First-principles data

baddeleyite-type HfO2, defect pair of N on the O site and Li in an interstitial position (N_O–Li_i) by HSE06 (remark: some electrons of N_O–Li_i(-2) may be the host's own; some electrons of Li_i(-1) may be the host's own) => binding energy (positive if they attract) (Fermi level at the conduction band's bottom) -0.04 eV
β-Si3N4, defect pair of Ge on the Si site and Hf on the Si site (Ge_Si–Hf_Si) by PBE0 => binding energy (positive if they attract) (Ge_Si(0) + Hf_Si(0) → Ge_Si–Hf_Si(0)) -0.06 eV, binding energy (positive if they attract) (Ge_Si(-2) + Hf_Si(0) → Ge_Si–Hf_Si(-2)) 0.67 eV
monoclinic ZrO2 (P2_1/c), defect pair of C on the O site and Ti on the Zr site (C_O–Ti_Zr) by HSE06 (remark: the host may rearrange around C_O–Ti_Zr(+6); C_O–Ti_Zr(+6) may not be converged; C_O(+6) may not be converged) => binding energy (positive if they attract) (C_O(+6) + Ti_Zr(0) → C_O–Ti_Zr(+6)) 0.72 eV
alpha-Ge, defect pair of Bi on a lattice site and Sn on a lattice site (Bi_Ge–Sn_Ge) by HSE06 => binding energy (positive if they attract) (Bi_Ge(+1) + Sn_Ge(0) → Bi_Ge–Sn_Ge(+1)) -0.02 eV
quartz (SiO2) (P3_221), defect pair of C on the Si site and an O vacancy (C_Si–V_O) by r²SCAN (remark: some electrons of C_Si–v_O(-3) may be the host's own; C_Si–v_O(-3) may not be converged; some electrons of C_Si(-2) may be the host's own; the host may rearrange around C_Si(-2)) => binding energy (positive if they attract) (C_Si(-2) + v_O(-1) → C_Si–v_O(-3)) 1.74 eV
monoclinic Ga2O3, defect pair of Be on the Ga site and Be on the Ga site (Be_Ga–Be_Ga) by r²SCAN => binding energy (positive if they attract) (Be_Ga(0) + Be_Ga(0) → Be_Ga–Be_Ga(0)) 0.19 eV, binding energy (positive if they attract) (Be_Ga(-1) + Be_Ga(0) → Be_Ga–Be_Ga(-1)) 0.10 eV, binding energy (positive if they attract) (Be_Ga(-1) + Be_Ga(-1) → Be_Ga–Be_Ga(-2)) -0.31 eV
Si2N2O (Cmc21), F on O's site next to P on Si's site by HSE06 (remark: some electrons of F_O–P_Si(-4) may be the host's own; F_O–P_Si(-4) may not be converged; some electrons of P_Si(-3) may be the host's own) => binding energy (positive if they attract) (F_O(-1) + P_Si(-3) → F_O–P_Si(-4)) 1.11 eV
α-Al2O3 (R-3c), defect pair of Zn on the Al site and an Al vacancy (Zn_Al–V_Al) by PBE0 (remark: Zn_Al–v_Al can rearrange into a lower defect; v_Al can rearrange into a lower defect) => binding energy (positive if they attract) (Zn_Al(-1) + v_Al(0) → Zn_Al–v_Al(-1)) 0.28 eV, binding energy (positive if they attract) (Zn_Al(-1) + v_Al(-1) → Zn_Al–v_Al(-2)) -0.02 eV, binding energy (positive if they attract) (Zn_Al(-1) + v_Al(-2) → Zn_Al–v_Al(-3)) -0.35 eV
4H-SiC (P6_3mc), defect pair of Sc on the Si site and a C vacancy (Sc_Si–V_C) by HSE06 => binding energy (positive if they attract) (Sc_Si(-1) + v_C(+2) → Sc_Si–v_C(+1)) 2.52 eV, binding energy (positive if they attract) (Sc_Si(-1) + v_C(+1) → Sc_Si–v_C(0)) 2.65 eV, binding energy (positive if they attract) (Sc_Si(-1) + v_C(0) → Sc_Si–v_C(-1)) 2.37 eV, binding energy (positive if they attract) (Sc_Si(-1) + v_C(-1) → Sc_Si–v_C(-2)) 2.39 eV
InGaZnO4 (P2/m), N on O's site next to N on O's site, an ordered alloy by r²SCAN (remark: N_O–N_O(+3) may not be converged; the host may rearrange around N_O(+3); N_O(+3) may not be converged) => binding energy (positive if they attract) (N_O(0) + N_O(+3) → N_O–N_O(+3)) 3.17 eV
diamond cubic Si (Fd-3m), defect pair of C on a lattice site and Ni in an interstitial position (C_Si–Ni_i) by HSE06 => binding energy (positive if they attract) (Fermi level at the valence band's top) 0.12 eV, binding energy (positive if they attract) (Fermi level at mid-gap) 0.12 eV, binding energy (positive if they attract) (Fermi level at the conduction band's bottom) 0.12 eV, binding energy (positive if they attract) (between neutral defects) 0.12 eV
wurtzite GaN, defect pair of As on the N site and F in an interstitial position (As_N–F_i) by r²SCAN (remark: As_N–F_i can rearrange into a lower defect; F_i can rearrange into a lower defect) => binding energy (positive if they attract) (As_N(0) + F_i(-1) → As_N–F_i(-1)) -0.02 eV
w-AlN, defect pair of Hf on the Al site and Zn on the Al site (Hf_Al–Zn_Al) by HSE06 => binding energy (positive if they attract) (Hf_Al(+1) + Zn_Al(0) → Hf_Al–Zn_Al(+1)) 0.16 eV, binding energy (positive if they attract) (Hf_Al(+1) + Zn_Al(-1) → Hf_Al–Zn_Al(0)) 0.65 eV, binding energy (positive if they attract) (Hf_Al(0) + Zn_Al(-1) → Hf_Al–Zn_Al(-1)) 0.21 eV
ordered Hf0.5Zr0.5O2 (Pc), defect pair of Al on the Zr site and Y on the Hf site (Al_Zr–Y_Hf), ordered alloy structure by HSE06 => binding energy (positive if they attract) (Al_Zr(0) + Y_Hf(0) → Al_Zr–Y_Hf(0)) 1.34 eV, binding energy (positive if they attract) (Al_Zr(-1) + Y_Hf(-1) → Al_Zr–Y_Hf(-2)) -0.01 eV